Computed values

r2SCAN meta-GGA gives an O atom (bonded to 3 In; 3.27 Å from the defect) at an O vacancy (charge 0; the missing O was bonded to 3 In and 1 Ga; nearest metals Ga at 1.6 Å, In at 2.1 Å, In at 2.6 Å, In at 2.6 Å and Ga at 3.6 Å) in a-InGaO (In:Ga = 1:1) (remark: such values missed their lab check; a learned potential made the glass) a ¹⁷O C_Q of 4.34 MHz and an asymmetry η_Q of the quadrupole coupling tensor of 0.55.